{"formula": "Y4Cu4O4SeS3", "sg": "I4mm, No. 107", "xc": "GGA-PBEsol", "longitudinal speed of sound in a polycrystal [km/s]": 5.165, "transverse speed of sound in a polycrystal [km/s]": 2.723, "elastic Debye temperature [K]": 368.0}
{"formula": "Ta4V2Si5", "sg": "C2/c, No. 15", "case": "Ge-for-Si substitution (next to 3 Si, 5 Ta and 2 V), 1 in 20", "xc": "LDA", "density of states within about 0.4 eV of the Fermi level [states/eV per atom]": 0.552}
{"formula": "CaZrN2", "sg": "R-3m", "xc": "r²SCAN", "lattice constant a [Å]": 3.310, "lattice constant c [Å]": 16.79}
{"formula": "Ni8Cu3", "sg": "C2/m", "xc": "GGA-PBEsol", "formation energy [eV/atom]": 0.03}
{"formula": "TaReSi", "sg": "P-62m", "xc": "HSE06", "remark": "doubtful: it includes the strain energy of another functional's geometry", "formation energy [eV/atom]": -0.59}
{"formula": "alpha-AgVO3(001)", "sg": "C2/c, No. 15", "case": "10.6 Å film", "xc": "HSE06", "theoretical smallest direct gap [eV]": 3.390}
{"formula": "Sc4Hf3ZrN8", "sg": "R-3m, No. 166", "case": "neutral Zr-on-Hf antisite, 32-atom cell, from the pure elements", "xc": "PET-OMAD-S (machine-learned potential)", "formation energy [eV]": 0.09}
{"formula": "MnCo2Al", "sg": "P4/mmm, No. 123", "case": "neutral Al vacancy defect, 32-atom cell, from the pure elements", "xc": "HSE06", "remark": "doubtful: it includes the strain energy of another functional's geometry", "formation energy [eV]": 0.12}